Q: What does r2SCAN give for ZrNi₄B [#191] (remark: metallic, and in good metals electrons carry most of the heat)?
A: The Pugh's ductility index (B/G) is 2.20, the longitudinal sound velocity v_L is 6.47 km s⁻¹, the transverse elastic wave velocity v_t is 3.44 km s⁻¹, the average elastic wave velocity v_m is 3.84 km s⁻¹, the Debye temperature θ_D is 507 K and the minimum lattice thermal conductivity is 1.5 W/(m·K).

Q: What does r2SCAN give for Sr₂Ir₂Si₂B [#12]?
A: The EFG tensor eigenvalue V_zz for Sr is 2.44 ×10²¹ V/m², the EFG asymmetry parameter η at the Sr site is 0.57, the Sr NQCC (absolute value) is 18.0 MHz, the highest-frequency Sr NQR line is 2.92 MHz, the EFG tensor eigenvalue V_zz for Si is 4.13 ×10²¹ V/m² and the EFG asymmetry parameter η at the Si site is 0.53.

Q: What does r2SCAN give for Ti2TaC3 [Pnma]?
A: The real part of the dielectric constant at a wavelength of 633 nm is 8.6 and the absorptive part ε_2 of the complex permittivity for 633 nm light is 8.8.

Task: estimate the r2SCAN result for Pd₄AuIn [#12].
Answer: indium 5p occupation number per atom 2.0 and DOS-weighted average of E − E_F over occupied In 5p states -3.80 eV

Task: estimate the r2SCAN result for ordered AuIn₀.₈Ga₀.₂ [#1].
Answer: Fermi-level density of states g(E_F) in the presence of SOC 0.33 per eV per atom

Q: What does r2SCAN+rVV10 give for AuInSe₂ [#84]?
A: The occupied Se 4p band centre relative to the VBM is -2.11 eV.

Task: estimate the r2SCAN+rVV10 result for SbOF [#61].
Answer: calculated minimum direct band gap 3.63 eV and calculated band gap with SOC 3.60 eV

Q: What does r2SCAN+rVV10 give for RbPSeS₂ [#71]?
A: The calculated band gap is 1.61 eV.

Task: estimate the r2SCAN result for LaPd₃Rh₄O₁₂ [#204].
Answer: compression modulus 238 GPa

Task: estimate the r2SCAN+U result for KPb₂PuBr₈ [#10].
Answer: plutonium 5f occupation number per atom 5.2, occupied Pu 5f band centre relative to the VBM -0.58 eV, bromine 4p occupation number per atom 5.4 and occupied Br 4p band centre relative to the VBM -1.80 eV

Q: What does r2SCAN+rVV10 give for Na₂DyTmTe₄ [#10] (remark: 4f levels left out)?
A: The energy above the hull (EAH) is 0.0 meV atom⁻¹, the density ρ is 6.02 g/cc and the E_form (SOC) is -1.542 eV atom⁻¹.

Task: estimate the r2SCAN result for GdTa7O19 [P-6c2].
Answer: saturation magnetization 0.24 T

Q: What does r2SCAN give for Ba₂AgGa₄Si₃ [#115]?
A: The free-carrier plasma energy without interband screening is 3.83 eV, the minimum Drude plasma frequency over polarization directions is 1.50 eV, the ħω of the lowest plasmon is 12.37 eV, the plasmonic figure of merit −ε′/ε″ at 633 nm is 0.14, the opaque-surface solar absorptance α_sol is 40 % and the visible light transmittance of a 10 nm film is 21 %.

Q: What does r2SCAN give for Ca2NbPt3Si4 [P-4m2]?
A: The V/N is 17.9 Å3/atom.

Task: estimate the r2SCAN result for Ta₂MnRu₅B₂ [#127].
Answer: total magnetic moment per atom 0.29 μB/atom

Q: What does r2SCAN+rVV10 give for Cs₂Na₂P₂Se₆ [#12]?
A: The V/N is 32.8 Å3/atom.

Q: What does r2SCAN+rVV10 give for KAgThCl₆ [#163]?
A: The V/N is 31.1 Å3/atom.

Task: estimate the r2SCAN result for Sr₂MnPaS₆ [#14].
Answer: g(E_F) 0.065 per eV per atom

Task: estimate the r2SCAN result for ScMn₂Sn₂ [#139].
Answer: colour parameter L* 75, a* 0.00, b* value 3 and CIELAB chroma 3

Task: estimate the r2SCAN result for V₅B₂As [#140].
Answer: V/N 11.2 Å3/atom

Task: estimate the r2SCAN+rVV10 result for CsPb₂InCl₈ [#2].
Answer: ΔH_f -1.60 eV atom⁻¹

Q: What does r2SCAN+rVV10 give for InH₃Br₆ [#148]?
A: The V/N is 25.7 Å3/atom.

Task: estimate the r2SCAN result for Y3Zr2Zn3 [Immm].
Answer: elastic stiffness C44 28.6 GPa, elastic stiffness C55 53.7 GPa and elastic stiffness C66 47.1 GPa

Q: What does r2SCAN+rVV10 give for ZnSiP [Cm]?
A: The 400–700 nm absorption cross section per volume of a sphere in water in the small-particle limit is 2.7 μm²/μm³ and the 700–1350 nm absorption cross section per volume of a sphere in water in the small-particle limit is 0.50 μm²/μm³.